HSE06 predicts that KU2Te6 [Immm] (+0.75% uniaxial strain along [001]) has a theoretical band-gap energy of 0.00 eV.
r²SCAN+D3(BJ) predicts that NbSiSe [P4/nmm] (+1.6% (001) biaxial strain, out-of-plane dimension fixed) has a near-Fermi-level density of states (DOS, window half-width ≈ 0.2 eV) of 0.387 states/eV per atom, an energy relative to the unstrained structure of 7.958 meV atom⁻¹ and a mean in-plane stress σ∥ (positive = tensile) of 4.542 GPa.
r²SCAN gives Sn4Cu2NbZr [Cmm2] (P4mm site ordering) an average volume per atom of 19.4 Å³/atom.
MACE-MPA-0 (machine-learned potential) gives Ni4IrW [F-43m] ((001) biaxial strain, ε = -1%) an energy relative to the unstrained structure of 4.076 meV atom⁻¹ and a mean in-plane stress σ∥ (positive = tensile) of -5.514 GPa.
LDA gives Co6TiTa [I4mm] a total magnetic moment per atom of 0.54 μB/atom.
HSE06 gives WSi2 [Pnma] (+1.6% biaxial strain in the (001) plane, other dimensions held) a near-Fermi-level density of states (DOS, window half-width ≈ 0.4 eV) of 0.068 states/eV per atom, an energy relative to the unstrained structure of 11.18 meV atom⁻¹ and a mean in-plane stress σ∥ (positive = tensile) of 7.703 GPa.
PET-OMat-S (machine-learned potential) gives Ag5Ni [Cmmm] a formation energy from the elements of 0.11 eV atom⁻¹.
HSE06 predicts that Fe4LaCaSi4 [P4/mmm] has a near-Fermi-level density of states (DOS, window half-width ≈ 0.2 eV) of 0.301 states/eV per atom.
MACE-MPA-0 (machine-learned potential) gives La2As [I4/mmm] a Voigt–Reuss–Hill shear modulus of 32.13 GPa, a Hill Young's modulus EH of 81.12 GPa, a C11 of 93.71 GPa, a C12 of 40.90 GPa, a C13 of 37.64 GPa and a C33 of 92.17 GPa.
LDA predicts that Ca2Ni2Cu [Immm] has a theoretical band-gap energy of 0.00 eV.
AM05 predicts that RhLiK2F6 [Fm-3m] (remark: doubtful: it includes the strain energy of another functional's geometry) has a formation energy from the elements of -2.57 eV atom⁻¹.
MS-PBEl predicts that Pd2Te3 [R-3] has a near-Fermi-level density of states (DOS, window half-width ≈ 0.2 eV) of 0.474 states/eV per atom.